DFT results

formula	symmetry	case	functional	remark	substitution energy [eV]
ZnCdSSe	P4̄m2	Te_S center, site fraction 1/8	rSCAN	doubtful: it includes the strain energy of another functional's geometry	0.9